{"formula": "MoWSSe3", "case": "neutral selenium-site vacancy (VSe) (site 2 of 3) in a sheet, 36-atom simulation cell", "xc": "r2SCAN+D3(BJ)-ATM", "remark": "doubtful", "electron affinity (EA) [eV]": 4.6}
{"formula": "Zr3S2Se3Te", "sg": "Cm, monoclinic", "case": "atomically thin sheet, layer count 1", "xc": "mBEEF", "electron affinity (EA) [eV]": 5.2}